According to r²SCAN, ZrPd3Si2 (space group P6/mmm) has an E_f of -0.55 eV/atom. At the PET-OMat-S (machine-learned potential) level, Nb6RhGa (space group Pm-3) shows an E_f of -0.23 eV/atom. According to BLYP, CaSc2O4 (space group Fd-3m) has an E_f of -3.74 eV/atom. According to HSE, Ta3V3Se4 (space group Amm2) (remark: doubtful: it includes the strain energy of another functional's geometry) has an E_f of -0.58 eV/atom. At the DFT-LDA level, Hf4C (space group Pm-3m) shows an E_f of -0.28 eV/atom. At the GGA-PBEsol level, SbInF6 (space group R-3) shows an E_f of -2.36 eV/atom. According to MACE-MPA-0 (machine-learned potential), MgSnCl6 (space group R-3) has an E_f of -1.32 eV/atom. According to GGA-PBEsol, PbCdSe2 (space group R-3m) has an E_f of -0.50 eV/atom. According to r2SCAN-L, KGeSb (space group P63mc) has an E_f of -0.34 eV/atom. According to DFT-LDA, MgTaNi2 (space group P4/mmm) has an E_f of -0.19 eV/atom. At the PET-OMat-S (machine-learned potential) level, CaYCuGa (space group F-43m) shows an E_f of -0.35 eV/atom. According to HSE, GaAl5N3As3 (space group P3m1) (remark: doubtful: it includes the strain energy of another functional's geometry) has an E_f of -0.54 eV/atom. At the BEEF-vdW level, Ca2MgAsClI2 (space group Pm) shows an E_f of -1.43 eV/atom. According to HSE, Ti4AgAl3 (space group Pmmm) has an E_f of -0.29 eV/atom. At the MACE-MPA-0 (machine-learned potential) level, Sc2AlSi2 (space group P4/mbm) shows an E_f of -0.70 eV/atom. According to GGA-PBEsol, InSbS4 (space group I-4) has an E_f of -0.21 eV/atom. At the DFT-LDA level, Mo2Zn (space group P-3m1) shows an E_f of 0.08 eV/atom. At the PET-OMAD-S (machine-learned potential) level, La4Ga2Si3Ge3 (space group C2) shows an E_f of -0.68 eV/atom. In experiments on YAlO3 (perovskite, Pnma), the formation enthalpy is -1813.4 kJ/mol (298 K). According to RPA@r2SCAN, cubic perovskite YAlO3 (space group Pm-3m) has an E_f of -3.58 eV/atom. At the MACE-MPA-0 (machine-learned potential) level, V2CSi (space group Pmn21) shows an E_f of -0.35 eV/atom. At the r²SCAN level, MgZrSe2 (space group P63/mmc) shows an E_f of -1.44 eV/atom. At the rMS-RPBEl level, SrPtO3 (space group P6322) shows an E_f of -1.42 eV/atom. At the DFT-LDA level, La6Sc2SO (space group Fm-3m) shows an E_f of -0.96 eV/atom. According to r2SCAN+SOC, AuPAs (space group P3m1) (remark: doubtful: it includes the strain energy of another functional's geometry) has an E_f of 0.14 eV/atom. At the HSE level, WRh (space group P4/mmm) (remark: doubtful: it includes the strain energy of another functional's geometry) shows an E_f of -0.23 eV/atom. At the vdW-DF-cx level, AsSb3Se2Te4 (space group R3m) (remark: doubtful: it includes the strain energy of another functional's geometry) shows an E_f of -0.16 eV/atom. At the PET-OMat-S (machine-learned potential) level, Ti2Al (space group P63/mmc) shows an E_f of -0.32 eV/atom. At the DFT-LDA level, antiperovskite Mn3ZnN (space group Pm-3m) shows an E_f of -0.35 eV/atom. At the revTPSS level, TaWS3Se (space group P3m1) (remark: doubtful: it includes the strain energy of another functional's geometry) shows an E_f of -0.85 eV/atom. According to SevenNet-l3i5 (machine-learned potential), CdPb2Zn2Se5 (space group R3m) has an E_f of -0.54 eV/atom. At the r2SCAN+rVV10 level, Ca2Ag2SeTeF2 (space group P4mm) shows an E_f of -2.15 eV/atom. According to vdW-DF2, La4Ni4As2SbP (space group Imm2) has an E_f of -1.00 eV/atom.